Calculated properties

CHGNet 0.3.0+D3(BJ) (machine-learned potential) predicts that ordered ZnS0.5Se0.5 (P-4m2) (+1% equibiaxial strain in (001)) has a lowest optical phonon frequency at Γ (imaginary shown as negative) of 103.0 cm-1.